HSE06 on r²SCAN geometries gives an In atom (bonded to 5 O; 2.73 Å from the defect) at an O vacancy (charge 0; the missing O was bonded to 3 In and 1 Zn; nearest metals Zn at 1.9 Å, In at 2.1 Å, In at 2.2 Å, In at 2.7 Å and Zn at 3.3 Å) in amorphous indium zinc oxide with an atomic In:Zn ratio of 1:1 (remark: such values missed their lab check, which had only other elements; a learned potential made the glass; the structure isn't a minimum in HSE06; it may ionize in a larger cell) a ¹¹⁵In quadrupolar coupling constant C_Q of -284 MHz.
RPBE on rescaled r²SCAN geometries gives an added fluorine atom in amorphous Ta₄N₅ (in one cell, at the highest saddle of the easiest endless path, with nearby atoms Ta 2.18, Ta 2.21, N 2.29, N 2.42, N 2.43 Å away, without zero-point energy) (remark: not checked against measurements; a most stable site has a host atom moved to another place, and a lower one may have been missed; for H in metallic glasses such barriers are mostly above the measured ones; a learned potential made the glass) an activation barrier for diffusion of 3.44 eV.
ωB97M-V/SMD//B3LYP-D4 with no outer waters predicts that the stepwise complex formation [SbCl₄(H₂O)]⁻ + Cl⁻ ⇌ [SbCl₅]²⁻ + H₂O in water (remark: this method missed its lab check; the method's mean absolute error on like measurements is 8.1 log units) has a log10 of the complex formation constant at 25 °C of 2.9 and a standard Gibbs free energy of reaction at 25 °C of -16.6 kJ mol⁻¹.
CCSD(T)//ωB97X-D3(BJ) gives dissociative ionization of gas-phase ZrClBr by electron impact to give ZrBr⁺ + Cl + 2e⁻ (remark: not checked against measurements) a reaction threshold energy from thermochemistry at 0 K of 11.89 eV.
PBEsol on HSE06 geometries predicts that La on Hf's site next to interstitial H in monoclinic HfO2 (P21/c) (charge -1, spin 1/2, about C1 symmetry, nucleus: O with 4 Hf at 2.09 to 2.38 Å, 2.18 Å from the atom with the most spin) (remark: this charge is never the stable one) has an isotropic part of the ¹⁷O hyperfine tensor of 1.21 MHz, a ¹⁷O dipolar hyperfine coupling T (A∥ = a_iso + 2T) of -5.10 MHz, a ¹⁷O NQCC of 0.84 MHz and a Voronoi spin population of the atom of 0.069 electrons.
r²SCAN+rVV10 predicts that the band of the umbrella of CH3 bonded to N (3 modes per cell) at the reacting site after the step N-H* + Hf(NEtMe)4 → N-Hf(NEtMe)3* + HNEtMe on α-cristobalite SiO₂(101) with a surface NH₂ density of 4.9 nm⁻² (in-plane cell area of 1.6 nm²) (remark: such values missed their lab check in r2SCAN+rVV10; one of several forms of this termination; the product may have lower forms) has a harmonic vibrational frequency (intensity-weighted average) of 1435 cm-1 and a vibrational wavenumber in the harmonic approximation with hydrogen exchanged for deuterium of 1113 cm-1.
DFT (LDA) gives zinc blende GaN doped with 4.17% Y on the cation sites (zero pressure, one Ga₄₆Y₂N₄₈ SQS) (remark: not checked against measurements) a ΔE vs. wurtzite (B4) of 17.0 meV per formula unit.
hybrid DFT (HSE06) predicts that an O vacancy holding two H in amorphous InGaZnO4 of low density (4.75 g/cm³) (mean over sites) (remark: a learned potential made the glass; not checked against measurements; the RPA puts such levels lower in energy) has a transition level (2+/0) below E_c of -0.17 eV and a depth of the ε(+2/0) transition level below the CBM, after any downhill hop at each charge of -0.12 eV.
hybrid DFT (HSE06) gives Mg_Si-Va_N in beta-silicon nitride (#176) (charge -2, spin 1/2, on the N site with 3 Si at a mean 1.73 Å, about Cs symmetry, nucleus: N with 3 Si at 1.72 to 1.77 Å, 3.59 Å from the atom with the most spin, mean of 2 alike) a ¹⁴N HFC principal value A_ii (lowest in magnitude) of 9.14 MHz, a principal component of A(¹⁴N) with the second-largest magnitude of 9.34 MHz, a largest-magnitude principal value of the ¹⁴N hyperfine tensor of 11.8 MHz and a core polarisation term of the ¹⁴N isotropic HFCC of -0.45 MHz.
rev-vdW-DF2 gives an ordered monolayer of the alcohol C12H26O (R-OH → RO* + ½ H2, R = dodecyl) on bare W(110) substrate (4.04 molecules/nm², 2 per cell) (remark: this kind of calculation missed its lab check; such changes were mostly too negative) a work function change upon coating of -2.31 eV.
ωB97M-V//ωB97X-D3(BJ) gives the reaction SnFI₂(g) + e⁻ → SnFI(g) + I⁻(g) (remark: not checked against measurements) a reaction threshold energy from thermochemistry at 0 K of -2.17 eV.
harmonic transition-state theory on rev-vdW-DF2 predicts that CHCHO(a) → C₂H₂(a) + O(a) on the Ru(101̄5) facet (remark: this method missed its lab check on barriers) has a log10 of the forward rate coefficient in s⁻¹ at 200 °C of 6.9, a log10 of the forward rate coefficient in s⁻¹ at 300 °C of 8.0, a log10 of the forward rate coefficient in s⁻¹ at 400 °C of 8.7 and a log10 of the site-normalized backward rate constant in s⁻¹ at unit coverages, 300 °C of -2.8.
DD-PBE0 on HSE06 geometries predicts that B_Si-Feᵢ in c-silicon (charge 0, spin 3/2, about C3v symmetry, nucleus: Si with 1 B at 2.07 Å and 3 Si at 2.39 Å, 4.33 Å from the atom with the most spin) (remark: the isotropic part lacks core polarization) has an isotropic hyperfine interaction with the ²⁹Si nucleus of -17.0 MHz and an anisotropic ²⁹Si hyperfine constant b (A∥ = a + 2b) of -1.41 MHz.
RPBE + defect scattering theory gives the C_Si defect in tungsten disilicide (#139) (remark: not checked against measurements; only the initial slope, as a whole at.% may add far less) a Δρ_0,avg/c in the dilute limit of 6.53 μΩ cm per at.%.
scalar-relativistic r²SCAN predicts that a free pair of neutral argon and zirconium atoms (lowest-energy state found, ratio of the interatomic potential to the unscreened nuclear repulsion) (remark: not checked against measurements; r2SCAN's free Zr atom has a configuration that isn't the lowest in CCSD(T)) has a Coulomb screening function at an internuclear distance of 1.6 Å of 0.00217, a Coulomb screening function at an internuclear distance of 1.8 Å of 0.00115, a Coulomb screening function at an internuclear distance of 2 Å of 0.000599, a Coulomb screening function at an internuclear distance of 2.2 Å of 0.000290, a Coulomb screening function at an internuclear distance of 2.4 Å of 0.000129 and a Coulomb screening function at an internuclear distance of 2.6 Å of 5.24e-05.
ωB97M-V without VV10//ωB97X-D3(BJ) predicts that gaseous W(CO)2(PH3) (name: dicarbonyl(phosphine)tungsten) (remark: not checked against measurements) has an orientationally averaged static electronic polarizability of 15.8 Å³.